Calculated properties

NbInS<sub>2</sub>(11-20) surface in P-6m2, 6.6 Å slab by HSE12s -> vacuum work function 4.4 eV
Nb<sub>4</sub>AsP<sub>3</sub> in Cm, substitutional tellurium impurity at the arsenic site (site 1 of 2), 1 of 4 replaced by PET-OMat-S (machine-learned potential) -> substitution energy E<sub>sub</sub> 1.3 eV
Mo<sub>10</sub>Si<sub>5</sub>P in C2, neutral silicon vacancy defect (next to 10 Mo), 32-site supercell, all Δμ = 0 relative to the elemental phases by DFT-HSE06 (remark: doubtful: it includes the strain energy of another functional's geometry) -> formation energy E<sub>f</sub> 3.2 eV
Sn2GeSi3N8 in R3m, neutral Sn vacancy (4-fold site), 28-atom cell, from the pure elements by MACE-MPA-0+D3(BJ) (machine-learned potential) -> formation energy E<sub>f</sub> 5.7 eV
Ti<sub>5</sub>Ru<sub>4</sub>Al in P4/mmm, neutral hydrogen at an interstitial site, 40-site supercell, all Δμ = 0 relative to the elemental phases by r2SCAN+D3(BJ) (remark: doubtful: it includes the strain energy of another functional's geometry) -> formation energy E<sub>f</sub> 0.3 eV
Ti<sub>2</sub>Co<sub>3</sub>Ni in R-3m, substitutional hafnium impurity at the titanium site, 1 of 8 replaced by DFT-r2SCAN -> substitution energy E<sub>sub</sub> -2.4 eV
Pd<sub>5</sub>Al<sub>6</sub> in C2/m, substitutional silicon impurity at the aluminum site (12-fold site), 1 of 30 replaced by DFT-HSE06 -> N(E) within ~0.4 eV of E<sub>F</sub> 0.254 states/eV per atom
L12 Pd<sub>3</sub>Sn in Pm-3m, substitutional gold impurity at the tin site, x_Au = 25% by DFT-HSE06 -> calculated energy gap between occupied and unoccupied states 0.000 eV